Computed values

At the r2SCAN on r2SCAN+rVV10 geometries level, a P atom (bonded to 4 O) of intact adsorbed PO(OMe)3 on clean Cu(111) surface (coverage 1.14 per nm²) (remark: the hole is probably overscreened in this small cell) shows a Bader charge of P (with the core hole, counting its charge) of 3.42 e and an adsorbate's gain of Bader electrons with the core hole (which overstates the charge transfer) of 0.40.

At the r2SCAN level, a defect pair of substitutional N on the O site and Li in an interstitial position in α-quartz SiO2 (in its lowest form at each charge) (remark: the supercell may bias an open shell's anisotropy; not checked against measurements) shows a slope of the formation energy with tensile biaxial strain in the (001) plane (charge +1, Fermi level at the valence band top) of -37 meV/%, a slope of the formation energy with tensile strain under uniaxial stress along [100] (charge +1, Fermi level at the valence band top, minimum over orientations) of -28 meV/% and a slope of the formation energy with tensile strain under uniaxial stress along [100] (charge +1, Fermi level at the valence band top, maximum over orientations) of -7 meV/%.